Simulation summary

MS-PBEl run on Co2Nb2SiGe [P-4m2, No. 115], +1.2% uniaxial strain along [001] (remark: doubtful) finished: hole effective mass (harmonic mean over directions) = 0.585 m0
hybrid DFT (HSE06) run on SnKRbCl6 [I-4, No. 82] (remark: doubtful) finished: hole effective mass (harmonic mean over directions) = 2.052 m0